{"formula": "Sc5Ag4In", "sg": "P4/mmm", "xc": "DFT (PBEsol)", "density of states N(E) averaged over approximately EF ± 0.2 eV [states/eV per atom]": 0.851}
{"formula": "Au3SbBi2", "case": "thin film exposing the (100) face, film thickness ca. 14 Å, Miller–Bravais indices {11-20} in the hexagonal parent, Pb substitution at the outermost Bi positions", "xc": "optB88-vdW", "density of states N(E) averaged over approximately EF ± 0.2 eV [states/eV per atom]": 0.435}